DFT results

When Zn at the Zr position in O2 Zr1 [Pca2_1, #29] (each chemical potential set to the energy per atom of the pure element) is calculated with rev-vdW-DF2 with HSE06 band edges (remark: not checked against measurements), the formation energy ΔE_f with the Fermi level at the center of the bandgap is 6.88 eV and the lowest-formation-energy charge state at midgap is -2 e.